Computed values

At the r2SCAN + transition-state theory with a kT/h prefactor level, a Si dangling bond (backed by two Si and one Ge, a model of the Pb1 centre) near the interface of SiO$_{2}$ on strained Si$_{0.75}$Ge$_{0.25}$(001), lattice-matched in-plane to Si (1.0 Å into the Si0.75Ge0.25 from interface 1, total charge +1, reaction: Si-H + H in a bond of the channel → bare Si + H2) (remark: one path at one site in one model; an end point may not be fully relaxed; the reactants have a lower arrangement; the same calculation in HSE06 missed its lab check) shows a common logarithm of the forward rate coefficient in s⁻¹, with zero-point correction, at 125 °C of 5.1 and a common logarithm of the forward rate coefficient in s⁻¹, with zero-point correction, at 400 °C of 8.5. At the r2SCAN+rVV10 + transition-state theory with a kT/h prefactor level, a Si dangling bond (backed by three Si, a centre of the Pb family) near the interface of SiO$_{2}$ on (001) silicon (model 2) (1.2 Å into the Si from interface 2, total charge 0, reaction: Si• + H2 → Si-H + H) (remark: one path at one site in one model; the released atom ends up bonded, not free; the same calculation in HSE06 missed its lab check) shows a common logarithm of the forward rate coefficient in s⁻¹, with zero-point correction, at 125 °C of 8.3, a common logarithm of the forward rate coefficient in s⁻¹, with zero-point correction, at 400 °C of 10.4, a log10(k$_{rev}$/s⁻¹) with zero-point energy correction at 125 °C of 7.5 and a log10(k$_{rev}$/s⁻¹) with zero-point energy correction at 400 °C of 9.9. According to HSE06 + transition-state theory with a kT/h prefactor, an O vacancy near the interface of SiO2 on the polar faces of 4H-SiC (3.1 Å into the amorphous SiO2 from interface 1, the Si face, (0001), of 4H-SiC against SiO2, total charge 0, reaction: Si-Si + H2 → Si-H + H-Si) (remark: one path at one site in one model; not checked against measurements) has a common logarithm of the forward rate coefficient in s⁻¹, with zero-point correction, at 125 °C of -8.5, a common logarithm of the forward rate coefficient in s⁻¹, with zero-point correction, at 400 °C of 0.5, a log10(k$_{rev}$/s⁻¹) with zero-point energy correction at 125 °C of -17.7 and a log10(k$_{rev}$/s⁻¹) with zero-point energy correction at 400 °C of -5.0. At the HSE06 + transition-state theory with a kT/h prefactor level, an unbroken, regular Si-O bond in the vicinity of the a-SiO$_{2}$-on-a-InGaZnO$_{4}$ interface (model no. 2) (0.8 Å into the amorphous SiO2 from interface 2, total charge 0, reaction: Si-O + H2 → Si-H + H-O) (remark: one path at one site in one model; an end point may not be fully relaxed; more than one step, with one saddle converged; the path dips below its start; not checked against measurements) shows a common logarithm of the forward rate coefficient in s⁻¹, with zero-point correction, at 125 °C of -7.7 and a common logarithm of the forward rate coefficient in s⁻¹, with zero-point correction, at 400 °C of 1.0. According to r2SCAN + transition-state theory with a kT/h prefactor, an O dangling bond (backed by one Ge) near the interface of GeO2 on Ge(001) (5.0 Å into the amorphous GeO2 from interface 2, total charge 0, reaction: O-H → bare O + H on a nearby anion) (remark: one path at one site in one model; not checked against measurements) has a common logarithm of the forward rate coefficient in s⁻¹, with zero-point correction, at 125 °C of -9.3 and a common logarithm of the forward rate coefficient in s⁻¹, with zero-point correction, at 400 °C of 0.0.